Calculated properties

| compound | symmetry | method | energy of formation [eV per atom] |
|---|---|---|---|
| Al3 Y4 Zn1 | P4/mmm, no. 123 | DFT (PBEsol) | -0.42 |